crystal; space group; system; theory; remark; average volume per atom [Å³ per atom]
SnGe₃Se₂S₂; Pm, No. 6; -; rev-vdW-DF2; -; 23.2
GaAl₂Au₃Se₆; Cm, No. 8; -; revPBE; -; 28.1
RbSbF₆; R3̄, No. 148; -; DFT-PBEsol; -; 16.5
MoWGe₂Si₂; P4mm, No. 99; -; DFT-PBE; -; 14.5
MgGeO₂; Cmc2₁, No. 36; -; DFT-PBEsol; -; 11.8
Ga₃In₅P₃Sb₅; Pm, No. 6; (100)-plane biaxial strain: +2.4%; DFT-PBEsol; -; 29.5
PbGe₉; Imm2, No. 44; -; PET-OMat-S (machine-learned potential); -; 25.7
ordered Ge₀.₄Si₀.₆; R3̄m, No. 166; -; optB88-vdW; -; 21.8
MoZrTi₂Si₄; Pm, No. 6; uniaxial strain ε = +3.6% along [100]; DFT-PBE; -; 15.7
ZnMnSeTe; P3m1, No. 156; -; PET-OMat-S (machine-learned potential); not the ground state; 22.1
Sc₂GeSiO₇; Cm, No. 8; -; r2SCAN+rVV10; -; 11.9
NiTiGe₂Si₂; C2, No. 5; pressurized to 5 GPa; DFT-r2SCAN; -; 13.7
GaInCu₂S₄; I4̄, No. 82; -; DFT-PBEsol; -; 19.4
AlGaAsSb; I2₁2₁2₁, No. 24; -; PET-OMAD-S (machine-learned potential); -; 25.6
Ti₄CN₃; Pmmm, No. 47; -; MACE-MPA-0 (machine-learned potential); -; 9.6
ScYO₃; Pm3̄m, No. 221; -; PBE+U; -; 12.9